First-principles data

Compound, System, Method, Remark, Result
amorphous indium gallium zinc oxide with an atomic ratio of In:Ga:Zn = 10:1:1, "O atom (bonded to 3 In at 2.01 to 2.10 Å), pristine, quenched model 2", DFT-r2SCAN, such values missed their lab check; a learned potential made the glass, ¹⁷O C_Q 5.14 MHz; EFG tensor asymmetry 0.43
amorphous Al2O3 with a surface OH density of 7.2 nm⁻², "Cl atom (bonded to W; one of 4 alike) of intact adsorbed WOCl4, surface concentration Γ = 0.90 nm⁻²", r2SCAN ΔSCF on r2SCAN+rVV10 geometries, "not checked against measurements; one small patch, and a learned potential made the glass; the surface is metastable, as it has a lower form; a bond of the surface opens", "EB(Cl 2p3/2) − EB(Cl 2p3/2, Cl bonded to W in WOCl4 gas) -1.84 eV; Cl 2p3/2 binding-energy shift excluding final-state relaxation, relative to Cl bound to W in gaseous WOCl4 -0.98 eV; final-state component ΔE_final of the Cl 2p3/2 shift from Cl bonded to W in WOCl4 gas -0.86 eV"